Computed values

We ran r2SCAN on HfSn2N4 (Pm) (remark: doubtful) and found that its hole mass (harmonic mean over directions) is 1.439 m_e.